LDA run on anatase TiO2 with 1 Gd for Ti and 1 Ta for Ti in 16 formula units, lowest arrangement found, stress-free, space group P1, the ideal anatase cell's axes a ≤ b (remark: not checked against measurements; includes local shifts around the defects) finished: average polar displacement of Ti along a = 0.004 Å, average Ti polar off-centering along b = 0.017 Å, site-averaged Ti polar displacement δc = 0.003 Å
r²SCAN run on PtAl2 (Fm-3m), Os replacing Al (OsAl), rich limits from the elemental reference phases or the onset of spontaneous vacancy formation, neglecting secondary compound phases (remark: not checked against measurements) finished: dissolution energy of Os from bulk Os (Pt-rich) = 1.25 eV, dissolution energy of Os from bulk Os (Al-rich) = 2.70 eV
HSE06 ΔSCF on r2SCAN geometries run on monoclinic ZrO2, Sc–Ta complex (ScZr–TaZr), charge 0, atom: O with 1 Ta at 2.04 Å, 2 Zr at 2.16 to 2.27 Å and 1 Sc at 2.39 Å, 2.0 Å from the defect (remark: such values missed their lab check) finished: O 1s core-level shift relative to the same site in the perfect crystal = 0.05 eV, O 1s XPS chemical shift vs. the mean of all oxygen sites in the defect-free crystal = 0.30 eV
r2SCAN+rVV10 run on EtOH adsorbed on GaAs(100)-(2×2), ending in As-S pairs, undissociated, 0.78 molecules/nm² finished: shortest O-H···S hydrogen bond length, from adsorbate H to acceptor S = 2.40 Å, largest adsorption-induced change in C-O bond length = 0.013 Å
LAK on r2SCAN geometries run on amorphous In-Ga-Zn-O (In:Ga:Zn = 1:2:1), O atom (bonded to 1 In, 1 Ga and 1 Zn; 3.22 Å from the defect) at interstitial H (charge -1; as H on metal; nearest metals Ga at 1.6 Å, Ga at 2.7 Å, Zn at 2.7 Å, Zn at 3.0 Å and Zn at 3.3 Å) (remark: such values missed their lab check; a learned potential made the glass; usually not the lowest form at this charge; the sign means little, as η is near 1) finished: oxygen-17 quadrupolar coupling C_Q = 4.85 MHz
RPBE run on a single W adatom on Mo(110) with Ti in a quarter of its top layer (remark: the same calculation in r2SCAN+rVV10 missed its lab check on metal adatoms; the added element's arrangement is assumed) finished: energy change on adsorbing an isolated atom on the surface (negative if bound) = -6.091 eV
HSE06 on r2SCAN geometries run on amorphous indium gallium oxide with an atomic In:Ga ratio of 2:1, O atom (bonded to 2 In and 1 Ga at 1.81 to 2.20 Å), sample 5, generated by quenching, no defect introduced (remark: such values missed their lab check; a learned potential made the glass) finished: oxygen-17 quadrupolar coupling C_Q = 5.78 MHz
LAK on r2SCAN geometries run on amorphous In2O3, O atom (bonded to 3 In; 3.23 Å from the defect) at an O vacancy with one H 2.6 Å away (charge -1; as H on metal; the missing O was bonded to 4 In; the metals nearest to the vacant site are In at 1.8 Å, In at 2.1 Å, In at 2.3 Å, In at 3.0 Å and In at 3.9 Å) (remark: such values missed their lab check; a learned potential made the glass; it may ionize in a larger cell; metals trap two of the electrons, and in HSE06 such forms are almost never as stable as charge +1) finished: oxygen-17 quadrupolar coupling C_Q = 3.50 MHz
r2SCAN-D4//ωB97X-D3(BJ) run on intermediate in the gas-phase ligand-exchange reaction NbH2Cl3 + BH3 → NbH3Cl2 + BH2Cl, singlet, with both the reactant and the product bonds (remark: not checked against measurements) finished: enthalpy relative to the separated reactants at 298 K = -101.1 kJ mol⁻¹
HSE06 on r2SCAN geometries run on amorphous indium zinc oxide with an atomic In:Zn ratio of 5:1, O atom (bonded to 3 In and 1 Zn; 3.42 Å from the defect) at an O vacancy (charge 0; the missing O was bonded to 3 In; nearest metals In at 1.6 Å, In at 1.7 Å, In at 2.0 Å and In at 3.8 Å) (remark: such values missed their lab check; a learned potential made the glass) finished: oxygen-17 quadrupolar coupling C_Q = 2.37 MHz
HSE06 on r2SCAN geometries run on Ga2O3 with an amorphous structure, Ga atom (bonded to 6 O at 1.87 to 2.07 Å), sample 6, generated by quenching, no defect introduced (remark: such values missed their lab check; a learned potential made the glass) finished: C_Q(⁷¹Ga) = -11.6 MHz
PBEsol on HSE06 geometries run on AlN, Ti–Zr complex (TiAl–ZrAl), charge -1, spin 1/2, about Cs symmetry, nucleus: Al with 4 N at 1.84 to 1.90 Å, 3.27 Å from the atom with the most spin, mean of 2 alike (remark: the ground state is unsure) finished: ²⁷Al quadrupolar coupling constant = -2.70 MHz, net spin within the atom's Voronoi cell = 0.004 electrons
r²SCAN run on amorphous In-Ga-Zn-O (In:Ga:Zn = 2:1:2), O atom (bonded to 2 Ga and 2 Zn; 2.88 Å from the defect) at an O vacancy holding one H (charge +1; as H on metal; the missing O was bonded to 1 In, 1 Ga and 1 Zn; nearest metals Ga at 1.9 Å, Zn at 2.2 Å, Zn at 2.7 Å, In at 3.0 Å and Ga at 3.7 Å) (remark: not checked against measurements; a learned potential made the glass; without the cell's charged background, about 0.2 eV higher per unit of positive charge; with the core hole its sign may differ) finished: O 1s binding energy shift in the initial-state approximation, relative to the O mean in the pristine film = 0.28 eV, ΔEB(O 1s, initial state) with respect to the same site in the defect-free cell = 0.13 eV
ωB97M-V//ωB97X-D3(BJ) run on gas-phase ion-pair formation e⁻ + SiH2(SMe) → SiH2⁻ + SMe⁺ (rearranged) + e⁻ (remark: not checked against measurements) finished: thermodynamic threshold (T = 0 K) = 9.49 eV
RPBE run on InP (F-43m), periodically ordered alloy containing 1 Be_In per 8 In lattice sites, cell formula In7BeP8, SG F-43m, charge 0, tensile axis [111], other σij = 0 finished: true stress σ at a tensile strain of 1% = 0.86 GPa, true stress σ at a tensile strain of 2.5% = 2.12 GPa, true stress σ at a tensile strain of 5% = 4.13 GPa, true stress σ at a tensile strain of 7.5% = 5.79 GPa, true stress σ at a tensile strain of 8.1% = 5.95 GPa, true stress σ at a tensile strain of 8.8% = 5.98 GPa
r2SCAN on HSE06 geometries run on GaN, Fe–Sc complex (FeGa–ScGa), Q = +1, S = 2, ~C1 finished: total spin-up minus spin-down population of the Fe atoms = 3.51 electrons, total spin-up minus spin-down population of the Ga atoms = 0.14 electrons, total spin-up minus spin-down population of the N atoms = 0.34 electrons, total spin-up minus spin-down population of the Sc atoms = 0.01 electrons
HSE06 run on theta-Al2O3, Hf–Mg complex (HfAl–MgAl), charge -1, spin 1/2, on the Al site with 6 O at a mean 1.93 Å and the Al site with 6 O at a mean 1.93 Å, about C1 symmetry, nucleus: O with 2 Al at 1.75 to 1.82 Å and 1 Hf at 2.05 Å, 2.05 Å from the atom with the most spin finished: p-orbital spin population in the atom's PAW sphere = 0.028 electrons
PBEsol run on α-cristobalite SiO2(101) slab bearing 4.9 single silanols (≡Si-OH) per square nanometer of surface, band of the O-H stretch of hydrogen-bonded OH bonded to Si (the lower in wavenumber of 2 such; one mode per cell) at the reacting site after the step Hf-O-H* + AlMe3 → Hf-O-AlMe2* + CH4 (earlier: HfCl4 binds at O-H and loses Cl as HCl, then H2O replaces the grafted group's Cl with OH, releasing HCl (three times)), 1.6 nm² surface cell (remark: the product may have lower forms) finished: mean bond distance of the stretching bonds = 1.044 Å
rev-vdW-DF2 run on the reaction C2H6* → 2 CH3* on Mo/Si-terminated tetragonal MoSi2(110) (remark: this method missed its lab check) finished: intrinsic activation energy of the surface step, from the adsorbed reactant = 2.59 eV, Ea,app (from the gas-phase reactant) = 2.23 eV
PBE0-D3(BJ)/SMD//B3LYP-D4 run on HF2⁻ attack on the Si-Si bond of SiF3-SiH2CH3 in aqueous solution (carbon-doped silicon cluster model), 3 additional explicit H₂O, etchant at 1 mol L⁻¹, associative reaction path (remark: this method missed its lab check) finished: G(TS1) − G(separated reactants) for Si–F formation at 25 °C = 24.4 kJ mol⁻¹, Gibbs free energy of the first intermediate (adduct) relative to the separated reactants at 25 °C = -8.0 kJ mol⁻¹, Gibbs energy change from the separated reactants to transition state 2 (formation of the Si–F bond accompanied by hydrogen transfer) at 25 °C = 26.4 kJ mol⁻¹, relative Gibbs energy of the adduct INT2 (25 °C, separated reactants as zero) = 21.0 kJ mol⁻¹, Gibbs energy of the third transition state relative to the separated reactants (Si-Si breaks and 2 H transfers, 25 °C) = 81.0 kJ/mol, relative free energy of the product complex (PC) at 25 °C, with the sum of the isolated reactants set to zero = -121.9 kJ mol⁻¹
RPBE on r2SCAN geometries run on Ru2Al3 (I4/mmm), Ti replacing Al (TiAl), most stable of the symmetry-inequivalent sites (remark: not checked against measurements) finished: dissolution energy of Ti with elemental bulk Ti and Al as reference states = -0.40 eV
rev-vdW-DF2 run on cleavage of fluorine from surface-bound Al(CH3)F2, with Al(CH3)F and F both staying adsorbed, on NiAl(100) terminated by aluminum finished: Al-F bond length in the transition state (breaking bond) = 3.10 Å, abs(ν_imag) at the TS, rigid slab = 61 1/cm, q_Bader(ads) at the TS = -1.56 e, zero-point energy contribution to the forward activation barrier = -0.02 eV
binary-encounter-Bethe (BEB) theory on Hartree-Fock orbitals with an ωB97M-V threshold run on gaseous NiBr, name: nickel monobromide (remark: not checked against measurements) finished: ionization rate constant Kiz for Maxwellian electrons at Te = 2 eV = 4.3e-16 m³/s, ionization rate constant Kiz for Maxwellian electrons at Te = 3 eV = 2.8e-15 m³/s
r²SCAN run on Mo2C (Pbcn), Au on Mo's site finished: net Bader charge of gold = -0.33 e, local magnetic moment on Au = 0 Bohr magnetons, relaxation volume = 3.1 Å3, minimum Au-C distance = 2.22 Å, minimum Au-Mo distance = 2.79 Å